First-principles data

B3LYP-D4/C-PCM gives the first intermediate in the aqueous cleavage of the Ge-Ge bond of Ge(OGeH3)2(GeH3)-GeH3 (a cluster model of germanium under its native oxide) by HF2⁻ (3 further explicit waters, etchant at 1 mol/L, direct path with no adduct; at this point: with the bond broken and a new group on the center) a Ge-Ge distance (bond to the leaving group) of 4.205 Å, a Ge-F distance (new bond) of 1.801 Å and an angle between the new bond and the bond to the leaving group of 170 degrees.